TiPtTe4 (P2/m), at 1 GPa | r2SCAN+D3(BJ) | volume per atom: 26 Å3/atom
SrHOF (P63mc) | mBEEF (remark: doubtful) | hole effective mass (harmonic mean over directions): 7.548 m₀
2H-tungsten ditelluride, +1.5% uniaxial strain along [11-20], other dimensions held | DFT-LDA | calculated direct band gap: 0.883 eV
Al12Rh3Ir (Imm2) | DFT (r2SCAN) | D(E) averaged from about 0.4 eV below to about 0.4 eV above EF: 0.188 states/eV per atom
Ba2Zn2PSbO (Cm), on the lattice of Ba2Zn2PAsO | hybrid DFT (HSE06) | calculated direct band gap: 0.985 eV | hole effective mass (harmonic mean over directions): 0.266 m₀
V3Ta3Ti2 (Immm), on the lattice of Ti2Ta3Nb3 | DFT (PBEsol) | D(E) averaged from about 0.2 eV below to about 0.2 eV above EF: 1.704 states/eV per atom
ZrPbN2 (I-42d) | PET-MAD-S 1.6 (machine-learned potential) | minimum optical phonon frequency ω_min at the Γ point (imaginary modes negative): -101.8 1/cm
Pt4Pd5 (C2/m) | PET-OMAD-S (machine-learned potential) | Hill-averaged shear modulus GH: 48.62 GPa | E_Hill: 136.5 GPa | Hill-averaged Poisson ratio: 0.403 | isotropic aggregate VP: 4.265 km/s | aggregate shear-wave velocity VS: 1.717 km/s | Debye temperature derived from elastic moduli: 236.4 K